Crystal, Space group, Case, Method, Remark, Result
Ti2Nb, -, "(001)-oriented slab, about 13 Å thick, with Hf for the outermost Ti", DFT-r2SCAN, -, density of states within about 0.2 eV of the Fermi level 1.618 states/eV per atom
Pb2Cd2S3Te, P1, "neutral S vacancy (site 2 of 3), 32-atom cell, from the pure elements", vdW-DF-cx, doubtful: it includes the strain energy of another functional's geometry, defect formation energy 2.54 eV
BaAg2SiS2Te2, C2, "(100) facet, 10.7 Å film", HSE12s, -, theoretical band gap 2.27 eV
Ba2CrNbO6, Fm-3m, "neutral O monovacancy (V_O), 40-atom cell", DFT-r2SCAN, not the ground state, mean outward shift of the defect site's first shell of neighbours 0.013 Å; largest shift of a host atom 0.095 Å
NiAlGe, F-43m, "Pd substituting for Ni (Pd_Ni), 1 in 8", HSE12s, -, density of states within about 0.4 eV of the Fermi level 0.257 states/eV per atom
CsYMnBr6, P312, "(11-20) facet, 14.0 Å film", EV93, -, largest spin moment on one atom 4.474 μB
MoOCl3, C2, "P substituting for O (P_O), 1 in 6", DFT-r2SCAN, doubtful: the result may have an error that comes from the set-up or the analysis, largest spin moment on one atom 0.478 μB
Lu2CAt2, P-3m1, -, rev-vdW-DF2, -, volume 26.5 Å³ per atom
La2CuSi, R3m, -, PET-OMAD-S (machine-learned potential), doubtful: it relaxed to a cell whose proportions differ from the given one's by over 8%, elastic constant C44 25.28 GPa; Poisson's ratio (Hill average) 0.296; longitudinal speed of sound in a polycrystal 3.752 km/s; transverse speed of sound in a polycrystal 2.018 km/s; elastic Debye temperature 240.6 K
Zr2Si, I4/mcm, -, r²SCAN+rVV10, -, density of states within about 0.4 eV of the Fermi level 0.524 states/eV per atom
Y2Pt3ZnGa4, C222, "Ni substituting for Pt (Ni_Pt) (4-fold site), 1 in 9", optB88-vdW, doubtful: it includes the strain energy of another functional's geometry, substitution energy 0.92 eV
SrTiSn3, P63/mmc, "(11-20) facet, 3.5 Å film", DFT-r2SCAN, -, mean distance to the nearest neighbour 3.076 Å; distance between the film's outermost nuclei 3.060 Å; shortest distance between two atoms 2.902 Å
Ba2SrS3, -, "(100)-oriented slab, about 11 Å thick ({110} on the underlying cubic axes), with Ra for the outermost Ba", DFT-PBEsol, -, electron affinity 1.90 eV
Na2Li2NpO5, Cm, "Ag substituting for Na (site 1 of 2), 1 in 8", DFT-HSE06, doubtful, theoretical widest gap near the Fermi level 3.123 eV
Sc3Te4, Cmmm, "Cl substituting for Te (Cl_Te) (5-fold site), 1 in 16", DFT-PBEsol, -, substitution energy -0.26 eV
BaZn2AsSb, P4/nmm, "(100) facet, 9.7 Å film", DFT-PBEsol, doubtful, density of states within about 0.2 eV of the Fermi level 0.381 states/eV per atom